When a vacuum-separated HfO2 (110) slab containing 8 cation layers and constructed from the monoclinic structure (space group P21/c) (with 1 × (O replaced by 2 Cl) on each face per 38 Å² cell) is calculated with one-shot HSE06 on r²SCAN+rVV10 orbitals and geometries (remark: not checked against measurements), the surface energy (mean of both faces, relative to the crystal and free HCl and H2O at 0 K) is 0.62 J/m2, the energy relative to the bulk monoclinic (P21/c) phase and free HCl and H2O at 0 K is 181.9 meV per cation, the energy change from the bare film (per O replaced by 2 Cl, taking up HCl and giving off H2O, negative if favorable) is -2.128 eV and the change in ionisation energy from the bare film (from the bulk band edge, mean of both faces) is 2.66 eV.